Simulation summary

The (010) surface of Ru2Co3Ni2 (Cm) (3.6 Å film) was studied in DFT-r2SCAN (remark: doubtful), where its workfunction equals 4.63 eV.
Within TM, the (10-11) surface of Fe2Co2Al (R-3m) (9.9 Å film) is found to have a workfunction of 4.14 eV.
Within DFT-HSE06, a (001) film of MnNi2 (about 11 Å thick ({100} on the underlying cubic axes)) is found to have a workfunction of 4.41 eV.
Nb$_8$Ni(110) surface (I4/mmm, tetragonal) (20.3 Å film) was studied in DFT-PBEsol, where its workfunction equals 4.73 eV.
CaPd$_4$Ga$_2$Al(10$\bar{1}$0) surface (R$\bar{3}$m, rhombohedral) (3.7 Å film) was studied in AM05, where its workfunction equals 3.05 eV.
Within vdW-DF-cx, the (101) surface of MgSc5Zn4 (P4/mmm) (9.7 Å film) is found to have a workfunction of 3.70 eV.
MgNi$_5$P$_2$(010) surface (Immm, orthorhombic) (12.7 Å film) was studied in DFT-r2SCAN, where its workfunction equals 4.09 eV.
The (10-10) surface of ScAg3Zn2 (P63/mmc) (11.6 Å film) was studied in optPBE-vdW, where its workfunction equals 4.45 eV.
Y$_2$AgSe(001) surface (Cmcm, orthorhombic) (4.1 Å film) was studied in DFT (LDA), where its workfunction equals 3.06 eV.
Within PBEsol+SOC, UTcC$_2$(001) surface (Pnma, orthorhombic) (16.4 Å film) is found to have a workfunction of 4.72 eV.
Within DFT-HSE06, the (10-10) surface of CoAg (P-3m1) (7.0 Å film) (remark: doubtful) is found to have a workfunction of 4.39 eV.
Within rVV10, a thin (100)-oriented layer of SrRhZn (about 9 Å thick (on the ordered crystal's own axes), with Co for the outermost Rh) is found to have a workfunction of 3.33 eV.
The (010) surface of Ag2In (Pnma) (6.3 Å film) was studied in MS1, where its workfunction equals 4.00 eV.
Sr$_2$PtZn(100) surface (P2$_1$/m, monoclinic) (11.5 Å film) was studied in DFT-PBEsol, where its workfunction equals 3.07 eV.
Within DFT-r2SCAN, CuTiGe(010) surface (Pnma, orthorhombic) (9.5 Å film) is found to have a workfunction of 4.44 eV.
A thin (100)-oriented layer of SrScIn (about 7 Å thick (on the ordered crystal's own axes)) was studied in DFT-HSE06, where its workfunction equals 3.40 eV.
The (11-20) surface of Hf4InC2As (P-6m2) (5.0 Å film) was studied in DFT-r2SCAN, where its workfunction equals 3.80 eV.
Within vdW-DF3-opt1, Cu$_4$Al(10$\bar{1}$1) surface (P$\bar{3}$m1, trigonal) (9.0 Å film) is found to have a workfunction of 4.68 eV.
The (110) surface of RhPdZnAl (P4mm) (10.7 Å film) was studied in DFT-PBEsol, where its workfunction equals 4.91 eV.
Within DFT-HSE06, BaCa$_2$Au$_2$(100) surface (I4/mmm, tetragonal) (7.2 Å film) is found to have a workfunction of 2.77 eV.
IrIn$_2$(110) surface (Fm$\bar{3}$m, cubic) (11.2 Å film) was studied in DFT-PBEsol, where its workfunction equals 4.42 eV.
Within DFT-HSE06, NiAl$_6$(10$\bar{1}$0) surface (R$\bar{3}$, rhombohedral) (10.5 Å film) is found to have a workfunction of 4.15 eV.
Within DFT-r2SCAN, Zr$_3$O(10$\bar{1}$0) surface (R$\bar{3}$c, rhombohedral) (4.8 Å film) is found to have a workfunction of 3.14 eV.
VRh$_8$(100) surface (I4/mmm, tetragonal) (8.0 Å film) was studied in DFT-r2SCAN, where its workfunction equals 4.39 eV.
Within DFT-HSE06, the (100) surface of VRh (Cmmm) (14.4 Å film) is found to have a workfunction of 4.59 eV.
Within DFT-PBEsol, a thin (110)-oriented layer of Ti$_2$WRh (about 9 Å thick, with Cr for the outermost Ti) is found to have a workfunction of 4.79 eV.
Within HISS, MgCoZn$_{12}$(100) surface (C2/m, monoclinic) (10.4 Å film) is found to have a workfunction of 4.16 eV.
Ca$_2$Ni$_3$CuSi$_2$(11$\bar{2}$0) surface (P3m1, trigonal) (6.0 Å film) was studied in DFT-PBEsol, where its workfunction equals 3.88 eV.
Sc$_4$Ir$_2$Rh(0001) surface (R$\bar{3}$m, rhombohedral) (7.3 Å film) was studied in DFT-HSE06, where its workfunction equals 2.84 eV.
Sc$_4$S(10$\bar{1}$1) surface (R$\bar{3}$m, rhombohedral) (8.8 Å film) was studied in DFT-r2SCAN (remark: doubtful: the cells may differ in a second way, such as a distortion that only some of them made, so their differences needn't come from the stated change), where its workfunction equals 3.55 eV.
L12 ScRh$_3$(311) surface (7.0 Å film) was studied in DFT-r2SCAN, where its workfunction equals 4.12 eV.
Within DFT-r2SCAN, TiVRuSn(110) surface (F$\bar{4}$3m, cubic) (6.7 Å film) is found to have a workfunction of 4.32 eV.